- GeSb2Se4 (R-3m): TASK electron band mass 0.19 mₑ
- alpha-Li2O, +6.75% [001]/[110] shear strain: rigid-ion Morse (force field) elastic strain energy 7.863 meV atom⁻¹, shear stress σs 4.510 GPa
- Ir2InGa (P4/mmm): MACE-MPA-0 (machine-learned potential) Voigt–Reuss–Hill shear modulus 65.48 GPa, polycrystalline Young's modulus (Hill) 177.8 GPa, elastic constant C11 338.3 GPa, elastic constant C12 118.8 GPa, elastic constant C13 177.8 GPa, elastic constant C33 255.8 GPa
- BeZnTe2 (R3m), +4.5% biaxial strain in the (0001) plane: PET-OMAD-S (machine-learned potential) elastic strain energy 32.73 meV atom⁻¹, avg. in-plane stress (+ = tension) 4.319 GPa
- CaGeTeSe (P2/m): rev-vdW-DF2 electron band mass 0.21 mₑ
- AgHg2BSe2S2 (Pmn21): B3PW91 theoretical energy gap 1.54 eV
- SrCaGe2Se4 (P2/m), under biaxial strain of +1.2% in the (001) plane: optB88-vdW elastic strain energy 1.827 meV atom⁻¹, avg. in-plane stress (+ = tension) 0.938 GPa
- TaRh3Zn2 (P4/mmm): DFT (PBEsol) average volume per atom 14.1 Å³ per atom